| compound | system | theory | remark | result |
|---|---|---|---|---|
| bare Ru(0001) surface | Si atom (bonded to 2 H and 2 N) of intact adsorbed SiH2(NEt2)2, coverage 0.63 per nm² | r²SCAN ΔSCF on r²SCAN+rVV10 geometries | not checked against measurements; at best metastable, as a reacted form is lower; a charge-transfer final state, so the main line may lie higher | core-level Si 2p3/2 binding-energy shift (relative to Si bonded to 2 H and 2 N in gaseous SiH2(NEt2)2, after adding the adsorbate-free surface's work function) 0.07 eV; final-state (screening) part of the Si 2p3/2 shift (relative to Si bonded to 2 H and 2 N in gaseous SiH2(NEt2)2, after adding the adsorbate-free surface's work function) -1.61 eV |
| amorphous mixed oxide of indium, gallium and zinc in the atomic proportions 1:3:6 | O atom (bonded to 1 Ga and 3 Zn; 3.43 Å from the defect) at interstitial H (charge -1; as a hydroxyl; nearest metals Ga at 2.3 Å, Zn at 2.3 Å, Zn at 2.6 Å, Zn at 2.7 Å and Zn at 2.8 Å) | LAK on r²SCAN geometries | such values missed their lab check; a learned potential made the glass; metals trap two of the electrons, and in HSE06 such forms are almost never as stable as charge +1 | C_Q (e²qQ/h) of ¹⁷O 2.42 MHz |
| cubic GaAs | Be dopant on a Ga site adjacent to a Li interstitial defect, charge 0, C3v symmetry, local vibrational mode: the 2nd highest of 4, 2-fold degenerate | PBEsol at r²SCAN's lattice | may depend on the cell's size and k-points | wave number within the harmonic approximation 421 cm^-1 |
| amorphous mixed oxide of indium, gallium and zinc in the atomic proportions 3:1:1 | In atom (bonded to 6 O; 3.95 Å from the defect) at interstitial H (charge -1; as H on metal; nearest metals Zn at 1.6 Å, In at 1.9 Å, In at 2.3 Å, Zn at 3.0 Å and Zn at 3.5 Å) | r2SCAN | not checked against measurements; a learned potential made the glass; usually not the lowest form at this charge; without the cell's charged background, about 0.2 eV higher per unit of positive charge; with the core hole its sign may differ | initial-state In 1s core-level binding energy shift relative to the In average in the defect-free film -0.23 eV; initial-state In 1s core-level binding energy shift relative to the same atom in the defect-free structure -0.01 eV |
| antipolar orthorhombic (Pbca) Hf0.75Zr0.25O2 with Sr on 3.12% of the cation sites and compensating vacancies on 1.56% of the O sites | stress-free, one quasi-random Hf23Zr8SrO63 cell | r²SCAN+rVV10 | - | volume/cation 33.38 Å^3 |
| gaseous SF5Br | name: bromopentafluorosulfur | G0W0@ωB97X-D3(BJ)//ωB97X-D3(BJ) | - | ionisation energy of occupied level 1, counted from the highest, degenerate levels grouped 11.9 eV; ionisation energy of occupied level 2, counted from the highest, degenerate levels grouped 13.9 eV; ionisation energy of occupied level 3, counted from the highest, degenerate levels grouped 15.5 eV; ionisation energy of occupied level 4, counted from the highest, degenerate levels grouped 16.0 eV; ionisation energy of occupied level 5, counted from the highest, degenerate levels grouped 16.7 eV; ionisation energy of occupied level 6, counted from the highest, degenerate levels grouped 17.2 eV |
| hydroxylated (101) face of α-cristobalite SiO2 with 4.9 OH nm⁻² present as single silanols | band of the O-H stretch of weakly hydrogen-bonded OH bonded to Si (the lower in wavenumber of 2 such; 2 modes per cell) at the reacting site before the step O-H* + SiMe2(NMe2)2 → O-SiMe(NMe2)2* + CH4, 1.6 nm² cell | r²SCAN+rVV10 | not checked against measurements | infrared band strength per cell for out-of-plane polarisation 35 km/mol |
| amorphous mixed oxide of indium, gallium and zinc in the atomic proportions 1:3:2 | O atom (bonded to 2 Ga and 1 Zn; 2.48 Å from the defect) at an O vacancy holding one H (charge -1; as H on metal; the missing O was bonded to 2 Ga and 1 Zn; nearest metals Ga at 1.5 Å, Ga at 1.7 Å, Zn at 2.3 Å, Ga at 3.2 Å and Ga at 3.3 Å) | HSE06 on r²SCAN geometries | such values missed their lab check; a learned potential made the glass; metals trap two of the electrons, and in HSE06 such forms are almost never as stable as charge +1 | C_Q (e²qQ/h) of ¹⁷O 5.19 MHz |
| amorphous mixed oxide of indium, gallium and zinc in the atomic proportions 2:3:1 | O atom (bonded to 2 In and 1 Ga; 3.15 Å from the defect) at an O vacancy (charge 0; the missing O was bonded to 2 In and 2 Ga; nearest metals Ga at 1.7 Å, In at 1.9 Å, Ga at 2.6 Å, In at 2.7 Å and Ga at 3.6 Å) | HSE06 on r²SCAN geometries | such values missed their lab check; a learned potential made the glass | C_Q (e²qQ/h) of ¹⁷O 5.11 MHz |
| second transition state in the aqueous cleavage of the Si-O bond of Si(OH)-O at a corner of the cube Si8O12, whose other corners bear H (a cluster model of SiO2) by acid hydrolysis with H3O⁺ | 3 further explicit waters, etchant at 1 mol/L, associative path; at this point: 2 H transfers | ωB97M-V/SMD//B3LYP-D4 | - | WBI(Si–O_leaving) 0.46; intrinsic atomic orbital partial charge on the central silicon atom 1.89 e; q_IAO(leaving O) -0.91 e |
| outward migration of atomic sulfur at the scandium-terminated (010) surface of ScSi | axes c < a < b, 1.7 S atoms/nm², from its most stable site up to 2.15 Å deep to that on the surface | rev-vdW-DF2 | not checked against measurements; run without spin, though it may be magnetic; metastable, as a structure with a displaced host atom lies over 1 eV lower; a whole plane shifted sideways, so it may depend on the slab's size; a lower route may have been missed; the saddle leads to a state with a displaced host atom; not the effective barrier, as the route passes a lower minimum that would trap the atom | energy of the saddle point relative to the starting site, without zero-point energy 0.04 eV |
| aqueous Si–O hydrolysis (cluster: Si(OSiH3)3-OH, model for: SiO2, reagent: H2O, assisting species: NH3) | 3 further explicit waters, etchant at 1 mol/L, an alternative to the lowest path found, associative path | ωB97M-V/C-PCM//B3LYP-D4 | this method missed its lab check | largest free energy barrier at 25 °C measured from the reactants or any preceding minimum 65.9 kJ mol⁻¹ |
| outward migration of atomic oxygen at the silicon-terminated (10-12) surface of TaSi2 | the most weakly bound atom of an adsorbed layer of 9.8 O atoms/nm² (10 per cell), with the others left on the surface, from its most stable site up to 2.15 Å deep to that on the surface | RPBE + harmonic transition-state theory on rescaled rev-vdW-DF2 geometries and vibrations | not checked against measurements; a whole plane shifted sideways, so it may depend on the slab's size | common logarithm of the first-order rate constant (s⁻¹) at 200 °C -11.6; common logarithm of the first-order rate constant (s⁻¹) at 300 °C -7.3; common logarithm of the first-order rate constant (s⁻¹) at 400 °C -4.3 |
| Si3H8* → SiH3SiH2* + SiH3* on C54-TiSi2(111) (Si-terminated) with 3.7 N(CH3)2/nm² preadsorbed | 1.36 nm² cell | harmonic transition-state theory on optB88-vdW//rev-vdW-DF2 | the same calculation in rev-vdW-DF2 missed its lab check on clean surfaces' barriers; the layer rearranges into a higher form than its reference, and a lower one may exist; a lower path, on which other bonds change too, may exist; any barrier to entering the layer is left out | log10 of the reactive uptake coefficient at 300 °C, excluding site blocking by the layer -13.8 |
| a layer of atomic H on the Mo(100) surface | 10.1 H atoms/nm² | rev-vdW-DF2 | this method missed its lab check on pure metals | mean adsorption energy per adsorbed H atom w.r.t. ½ H2 in the gas phase, negative if exothermic -0.62 eV |
| amorphous oxide of In and Ga in the atomic ratio 2:1 | O atom (bonded to 2 In and 1 Ga; 2.89 Å from the defect) at an O vacancy holding two H (charge 0; as two H on metals; the missing O was bonded to 1 In and 2 Ga; nearest metals Ga at 1.9 Å, Ga at 2.0 Å, In at 2.5 Å, In at 3.1 Å and In at 3.3 Å) | HSE06 on r²SCAN geometries | such values missed their lab check; a learned potential made the glass; the sign means little, as η is near 1 | C_Q (e²qQ/h) of ¹⁷O 5.42 MHz |